DFT results

At the DFT-r2SCAN level, monoclinic titanium niobium vanadium silicide (TiNbVSi6) in P2 shows a density of 4.848 g/cm³, a mean distance to the nearest neighbour of 2.517 Å, a lattice constant a of 4.667 Å, a lattice constant b of 6.484 Å, a lattice constant c of 4.691 Å and a β of the conventional cell of 119.7 °.

At the DFT-PBE level, rhombohedral In2Al3PSb4 in R3m shows a density of 4.505 g/cm³, a mean distance to the nearest neighbour of 2.642 Å, a lattice constant a of 4.414 Å, a lattice constant c of 54.29 Å and a mean distance from the Al site to its first shell of neighbours of 2.634 Å.